DFT results

With Boltzmann equation in PET-OMat, on a structure that the potential relaxed and DFT didn't, we obtain for Al2MnO4 spinel (#227) (temperature: 300) (remark: without scattering by spins) a mean lattice thermal conductivity κL at 300 K (BTE, machine learning potential) of 13.07 W m⁻¹ K⁻¹, a lattice thermal conductivity along the most conductive direction at 300 K from the Boltzmann transport equation with a machine-learned potential of 13.07 W m⁻¹ K⁻¹, a lowest directional lattice thermal conductivity at 300 K from the Boltzmann transport equation with a machine-learning interatomic potential of 13.07 W m⁻¹ K⁻¹, an anisotropy factor κ_lat(max)/κ_lat(min) at T = 300 K from the BTE with MLIP force constants of 1.00, an average lattice thermal conductivity without isotope scattering at 300 K from the Boltzmann transport equation with a machine-learned interatomic potential of 13.08 W m⁻¹ K⁻¹ and a lattice thermal conductivity κa at 300 K (Boltzmann transport, ML potential) of 13.07 W m⁻¹ K⁻¹.

Calculations on ScYO2S (#156) (temperature: 300, grain: 20) with Boltzmann equation in PET-MAD, on a structure that the potential relaxed and DFT didn't yield a mean lattice thermal conductivity κL at 300 K (BTE, machine learning potential) of 8.84 W m⁻¹ K⁻¹, a lattice thermal conductivity along the most conductive direction at 300 K from the Boltzmann transport equation with a machine-learned potential of 9.87 W m⁻¹ K⁻¹, a lowest directional lattice thermal conductivity at 300 K from the Boltzmann transport equation with a machine-learning interatomic potential of 6.79 W m⁻¹ K⁻¹, an anisotropy factor κ_lat(max)/κ_lat(min) at T = 300 K from the BTE with MLIP force constants of 1.45, an average lattice thermal conductivity without isotope scattering at 300 K from the Boltzmann transport equation with a machine-learned interatomic potential of 8.88 W m⁻¹ K⁻¹ and a mean ratio of phonon linewidth to phonon frequency at 300 K from the Boltzmann equation with MLIP force constants of 1.88 %.

With Boltzmann equation in PET-MAD, on a structure that the potential relaxed and DFT didn't, we obtain for NaNbVCo2As3 (P3m1) (temperature: 300) a mean lattice thermal conductivity κL at 300 K (BTE, machine learning potential) of 6.17 W m⁻¹ K⁻¹, a lattice thermal conductivity along the most conductive direction at 300 K from the Boltzmann transport equation with a machine-learned potential of 8.68 W m⁻¹ K⁻¹, a lowest directional lattice thermal conductivity at 300 K from the Boltzmann transport equation with a machine-learning interatomic potential of 1.15 W m⁻¹ K⁻¹, an anisotropy factor κ_lat(max)/κ_lat(min) at T = 300 K from the BTE with MLIP force constants of 7.53, an average lattice thermal conductivity without isotope scattering at 300 K from the Boltzmann transport equation with a machine-learned interatomic potential of 6.17 W m⁻¹ K⁻¹ and a mean ratio of phonon linewidth to phonon frequency at 300 K from the Boltzmann equation with MLIP force constants of 0.93 %.

Calculations on LaAcAs2 (R-3m) (temperature: 300) with Boltzmann equation in PET-MAD, on a structure that the potential relaxed and DFT didn't yield a mean lattice thermal conductivity κL at 300 K (BTE, machine learning potential) of 8.55 W m⁻¹ K⁻¹, a lattice thermal conductivity along the most conductive direction at 300 K from the Boltzmann transport equation with a machine-learned potential of 8.81 W m⁻¹ K⁻¹, a lowest directional lattice thermal conductivity at 300 K from the Boltzmann transport equation with a machine-learning interatomic potential of 8.04 W m⁻¹ K⁻¹, an anisotropy factor κ_lat(max)/κ_lat(min) at T = 300 K from the BTE with MLIP force constants of 1.10, an average lattice thermal conductivity without isotope scattering at 300 K from the Boltzmann transport equation with a machine-learned interatomic potential of 8.55 W m⁻¹ K⁻¹ and a mean ratio of phonon linewidth to phonon frequency at 300 K from the Boltzmann equation with MLIP force constants of 0.62 %.

With Boltzmann equation in PET-OMat, on a structure that the potential relaxed and DFT didn't, we obtain for NiLa2O4 (#138) (temperature: 300) a mean lattice thermal conductivity κL at 300 K (BTE, machine learning potential) of 2.06 W m⁻¹ K⁻¹, a lattice thermal conductivity along the most conductive direction at 300 K from the Boltzmann transport equation with a machine-learned potential of 2.10 W m⁻¹ K⁻¹, a lowest directional lattice thermal conductivity at 300 K from the Boltzmann transport equation with a machine-learning interatomic potential of 2.04 W m⁻¹ K⁻¹, an anisotropy factor κ_lat(max)/κ_lat(min) at T = 300 K from the BTE with MLIP force constants of 1.03, an average lattice thermal conductivity without isotope scattering at 300 K from the Boltzmann transport equation with a machine-learned interatomic potential of 2.06 W m⁻¹ K⁻¹ and a mean ratio of phonon linewidth to phonon frequency at 300 K from the Boltzmann equation with MLIP force constants of 6.46 %.

Calculations on GaZn2O2N (#156) (temperature: 300) with Boltzmann equation in PET-MAD, on a structure that the potential relaxed and DFT didn't yield a mean lattice thermal conductivity κL at 300 K (BTE, machine learning potential) of 40.77 W m⁻¹ K⁻¹, a lattice thermal conductivity along the most conductive direction at 300 K from the Boltzmann transport equation with a machine-learned potential of 45.60 W m⁻¹ K⁻¹, a lowest directional lattice thermal conductivity at 300 K from the Boltzmann transport equation with a machine-learning interatomic potential of 31.12 W m⁻¹ K⁻¹, an anisotropy factor κ_lat(max)/κ_lat(min) at T = 300 K from the BTE with MLIP force constants of 1.47, an average lattice thermal conductivity without isotope scattering at 300 K from the Boltzmann transport equation with a machine-learned interatomic potential of 44.52 W m⁻¹ K⁻¹ and a mean ratio of phonon linewidth to phonon frequency at 300 K from the Boltzmann equation with MLIP force constants of 0.73 %.

Calculations on WBSe3 (P-3m1) (temperature: 300) with Boltzmann equation in PET-MAD, on a structure that the potential relaxed and DFT didn't yield a mean lattice thermal conductivity κL at 300 K (BTE, machine learning potential) of 44.02 W m⁻¹ K⁻¹, an average lattice thermal conductivity without isotope scattering at 300 K from the Boltzmann transport equation with a machine-learned interatomic potential of 60.33 W m⁻¹ K⁻¹, a mean ratio of phonon linewidth to phonon frequency at 300 K from the Boltzmann equation with MLIP force constants of 0.27 %, a wave-like tunneling fraction of κL at 300 K from the Boltzmann transport equation with a machine learning potential of 0.27 %, a four-phonon scattering fraction for heat-carrying phonons at 300 K (BTE, MLIP) of 3.7 % and a phonon mean-free-path at a normalised accumulated thermal conductivity of 0.5 at 300 K (Peierls–Boltzmann equation, ML interatomic potential) of 128.4 nm.

Calculations on Cu2Ta4O11 (C2/c) (temperature: 300) with Boltzmann equation in PET-MAD, on a structure that the potential relaxed and DFT didn't yield a mean lattice thermal conductivity κL at 300 K (BTE, machine learning potential) of 1.67 W m⁻¹ K⁻¹, a lattice thermal conductivity along the most conductive direction at 300 K from the Boltzmann transport equation with a machine-learned potential of 2.17 W m⁻¹ K⁻¹, a lowest directional lattice thermal conductivity at 300 K from the Boltzmann transport equation with a machine-learning interatomic potential of 1.37 W m⁻¹ K⁻¹, an anisotropy factor κ_lat(max)/κ_lat(min) at T = 300 K from the BTE with MLIP force constants of 1.59, an average lattice thermal conductivity without isotope scattering at 300 K from the Boltzmann transport equation with a machine-learned interatomic potential of 1.68 W m⁻¹ K⁻¹ and a mean ratio of phonon linewidth to phonon frequency at 300 K from the Boltzmann equation with MLIP force constants of 5.09 %.

With Boltzmann equation in PET-MAD, on a structure that the potential relaxed and DFT didn't, we obtain for AlBe3AgTe5 (#20) (temperature: 300) a mean lattice thermal conductivity κL at 300 K (BTE, machine learning potential) of 3.64 W m⁻¹ K⁻¹, a lattice thermal conductivity along the most conductive direction at 300 K from the Boltzmann transport equation with a machine-learned potential of 3.98 W m⁻¹ K⁻¹, a lowest directional lattice thermal conductivity at 300 K from the Boltzmann transport equation with a machine-learning interatomic potential of 3.02 W m⁻¹ K⁻¹, an anisotropy factor κ_lat(max)/κ_lat(min) at T = 300 K from the BTE with MLIP force constants of 1.32, an average lattice thermal conductivity without isotope scattering at 300 K from the Boltzmann transport equation with a machine-learned interatomic potential of 3.82 W m⁻¹ K⁻¹ and a mean ratio of phonon linewidth to phonon frequency at 300 K from the Boltzmann equation with MLIP force constants of 1.09 %.

With Boltzmann equation in PET-MAD, on a structure that the potential relaxed and DFT didn't, we obtain for IrCoZrHfSb2 (#156) (temperature: 300) a mean lattice thermal conductivity κL at 300 K (BTE, machine learning potential) of 8.20 W m⁻¹ K⁻¹, a lattice thermal conductivity along the most conductive direction at 300 K from the Boltzmann transport equation with a machine-learned potential of 9.11 W m⁻¹ K⁻¹, a lowest directional lattice thermal conductivity at 300 K from the Boltzmann transport equation with a machine-learning interatomic potential of 6.39 W m⁻¹ K⁻¹, an anisotropy factor κ_lat(max)/κ_lat(min) at T = 300 K from the BTE with MLIP force constants of 1.42, an average lattice thermal conductivity without isotope scattering at 300 K from the Boltzmann transport equation with a machine-learned interatomic potential of 8.28 W m⁻¹ K⁻¹ and a mean ratio of phonon linewidth to phonon frequency at 300 K from the Boltzmann equation with MLIP force constants of 0.50 %.

Calculations on Ta2Ti2O9 (#59) (temperature: 300) with Boltzmann equation in PET-MAD, on a structure that the potential relaxed and DFT didn't yield a mean lattice thermal conductivity κL at 300 K (BTE, machine learning potential) of 5.09 W m⁻¹ K⁻¹, an average lattice thermal conductivity without isotope scattering at 300 K from the Boltzmann transport equation with a machine-learned interatomic potential of 5.10 W m⁻¹ K⁻¹, a mean ratio of phonon linewidth to phonon frequency at 300 K from the Boltzmann equation with MLIP force constants of 2.96 %, a wave-like tunneling fraction of κL at 300 K from the Boltzmann transport equation with a machine learning potential of 8.68 %, a four-phonon scattering fraction for heat-carrying phonons at 300 K (BTE, MLIP) of 9.7 % and a phonon mean-free-path at a normalised accumulated thermal conductivity of 0.5 at 300 K (Peierls–Boltzmann equation, ML interatomic potential) of 19.8 nm.

Calculations on BeCaBCN (#69) (temperature: 300) with Boltzmann equation in PET-MAD, on a structure that the potential relaxed and DFT didn't yield a mean lattice thermal conductivity κL at 300 K (BTE, machine learning potential) of 19.07 W m⁻¹ K⁻¹, a lattice thermal conductivity along the most conductive direction at 300 K from the Boltzmann transport equation with a machine-learned potential of 29.17 W m⁻¹ K⁻¹, a lowest directional lattice thermal conductivity at 300 K from the Boltzmann transport equation with a machine-learning interatomic potential of 7.48 W m⁻¹ K⁻¹, an anisotropy factor κ_lat(max)/κ_lat(min) at T = 300 K from the BTE with MLIP force constants of 3.90, an average lattice thermal conductivity without isotope scattering at 300 K from the Boltzmann transport equation with a machine-learned interatomic potential of 19.99 W m⁻¹ K⁻¹ and a mean ratio of phonon linewidth to phonon frequency at 300 K from the Boltzmann equation with MLIP force constants of 0.91 %.

Calculations on V4RbO10F (#36) (temperature: 300) with Boltzmann equation in PET-MAD, on a structure that the potential relaxed and DFT didn't yield a mean lattice thermal conductivity κL at 300 K (BTE, machine learning potential) of 1.21 W m⁻¹ K⁻¹, a lattice thermal conductivity along the most conductive direction at 300 K from the Boltzmann transport equation with a machine-learned potential of 1.46 W m⁻¹ K⁻¹, a lowest directional lattice thermal conductivity at 300 K from the Boltzmann transport equation with a machine-learning interatomic potential of 0.74 W m⁻¹ K⁻¹, an anisotropy factor κ_lat(max)/κ_lat(min) at T = 300 K from the BTE with MLIP force constants of 1.99, an average lattice thermal conductivity without isotope scattering at 300 K from the Boltzmann transport equation with a machine-learned interatomic potential of 1.21 W m⁻¹ K⁻¹ and a mean ratio of phonon linewidth to phonon frequency at 300 K from the Boltzmann equation with MLIP force constants of 5.80 %.

With Boltzmann equation in PET-MAD, on a structure that the potential relaxed and DFT didn't, we obtain for Ga2ScO4 (#12) (temperature: 300) a mean lattice thermal conductivity κL at 300 K (BTE, machine learning potential) of 16.78 W m⁻¹ K⁻¹, a lattice thermal conductivity along the most conductive direction at 300 K from the Boltzmann transport equation with a machine-learned potential of 31.14 W m⁻¹ K⁻¹, a lowest directional lattice thermal conductivity at 300 K from the Boltzmann transport equation with a machine-learning interatomic potential of 8.30 W m⁻¹ K⁻¹, an anisotropy factor κ_lat(max)/κ_lat(min) at T = 300 K from the BTE with MLIP force constants of 3.75, an average lattice thermal conductivity without isotope scattering at 300 K from the Boltzmann transport equation with a machine-learned interatomic potential of 16.96 W m⁻¹ K⁻¹ and a mean ratio of phonon linewidth to phonon frequency at 300 K from the Boltzmann equation with MLIP force constants of 1.16 %.

With Boltzmann equation in PET-MAD, on a structure that the potential relaxed and DFT didn't, we obtain for Al2ZnGeN4 (#121) (temperature: 300) a mean lattice thermal conductivity κL at 300 K (BTE, machine learning potential) of 83.33 W m⁻¹ K⁻¹, a lattice thermal conductivity along the most conductive direction at 300 K from the Boltzmann transport equation with a machine-learned potential of 88.04 W m⁻¹ K⁻¹, a lowest directional lattice thermal conductivity at 300 K from the Boltzmann transport equation with a machine-learning interatomic potential of 73.91 W m⁻¹ K⁻¹, an anisotropy factor κ_lat(max)/κ_lat(min) at T = 300 K from the BTE with MLIP force constants of 1.19, an average lattice thermal conductivity without isotope scattering at 300 K from the Boltzmann transport equation with a machine-learned interatomic potential of 91.92 W m⁻¹ K⁻¹ and a mean ratio of phonon linewidth to phonon frequency at 300 K from the Boltzmann equation with MLIP force constants of 0.41 %.

With Boltzmann equation in PET-MAD, on a structure that the potential relaxed and DFT didn't, we obtain for BaCa3O4 (R-3m) (temperature: 300) a mean lattice thermal conductivity κL at 300 K (BTE, machine learning potential) of 2.07 W m⁻¹ K⁻¹, a lattice thermal conductivity along the most conductive direction at 300 K from the Boltzmann transport equation with a machine-learned potential of 2.08 W m⁻¹ K⁻¹, a lowest directional lattice thermal conductivity at 300 K from the Boltzmann transport equation with a machine-learning interatomic potential of 2.04 W m⁻¹ K⁻¹, an anisotropy factor κ_lat(max)/κ_lat(min) at T = 300 K from the BTE with MLIP force constants of 1.02, an average lattice thermal conductivity without isotope scattering at 300 K from the Boltzmann transport equation with a machine-learned interatomic potential of 2.11 W m⁻¹ K⁻¹ and a mean ratio of phonon linewidth to phonon frequency at 300 K from the Boltzmann equation with MLIP force constants of 3.71 %.